Computed values

Task: estimate the PBEsol result for Ti2NbPt in Fm-3m, No. 225.
Answer: volume 15.5 Å³/atom